First-principles data

interstitial H in amorphous InGaZnO4 (mean over samples, Fermi level at the conduction band minimum, against ½H2) was studied in HISS (remark: a learned potential made the glass; not checked against measurements), where its lowest defect formation energy over all sites, charge state +1 equals -0.77 eV and its formation energy at the energetically preferred site for net charge -1, taking only the hydride form for the -1 state equals 0.26 eV.